DFT results

Ta4FeIr3 in I4/mmm by SevenNet-0 (machine-learned potential) → c11 247.1 GPa, c12 182.8 GPa, c13 220.9 GPa, c33 329.9 GPa, c44 45.32 GPa
LiIrSn2O6 in R3, at the lattice parameters of LiIrPb2O6 by MACE-MPA-0 (machine-learned potential) (remark: doubtful: it relaxed to a cell whose proportions differ from the given one's by over 8%) → c11 92.03 GPa, c12 11.71 GPa, c13 -56.46 GPa, c33 -104.7 GPa, c44 8.24 GPa
BaCuPSe4 in I-4, on the lattice of BaCuPS4 by SevenNet-l3i5 (machine-learned potential) → c11 45.08 GPa, c12 41.84 GPa, c13 43.48 GPa, c33 40.91 GPa, c44 -25.33 GPa
Cu4FeAl5 in P4/mmm by EAM (force field) → c11 50.94 GPa, c12 76.27 GPa, c13 78.54 GPa, c33 85.51 GPa, c44 49.97 GPa
RuPtAgAl in F-43m by r2SCAN (remark: doubtful) → c11 145.9 GPa, c12 176.4 GPa, c44 77.31 GPa
CsOsF6 in R-3m by SevenNet-0 (machine-learned potential) → c11 26.31 GPa, c12 13.33 GPa, c13 4.10 GPa, c33 19.45 GPa, c44 -4.10 GPa
Sn2ZrO4 in P4_2/mbc, at the lattice parameters of Sn2TiO4 by r2SCAN → c11 93.96 GPa, c12 106.6 GPa, c13 55.54 GPa, c33 221.0 GPa, c44 -0.22 GPa
AuCd4 in I4/mmm by PBEsol (remark: doubtful: the cell is unstable against strain in DFT) → c11 51.88 GPa, c12 89.01 GPa, c13 63.88 GPa, c33 79.06 GPa, c44 -18.40 GPa